When an As vacancy with added F near the interface of Al2O3 on cation-terminated In0.5Ga0.5As(001) (7.9 Å into the In0.5Ga0.5As from interface 1, the upper cation-terminated (001) face of In0.5Ga0.5As against Al2O3) is calculated with r²SCAN (remark: one site in one model; shallow levels aren't counted), the stable charge with the Fermi level at the VBM of In0.5Ga0.5As is 2 e and the stable charge with the Fermi level at the CBM of In0.5Ga0.5As is 0.00 e.